DFT results

Compound	Symmetry	Functional	Result
Ag3MnBr7	Cm	HSE06	calculated band-gap energy 0.00 eV
MnFe6Co2	C2/m	r2SCAN	magnetization M 2.55 μ_B/atom